First-principles data

diamond-cubic germanium (Fd-3m), substitutional Pt (Pt_Ge), experimental lattice constants, +1 charge state, S = 1/2, approximate C_3v symmetry | DFT-HSE06 (remark: sensitive to the k-mesh) | net spin on all the Ge atoms: 0.76 electrons | net spin on all the Pt atoms: 0.24 electrons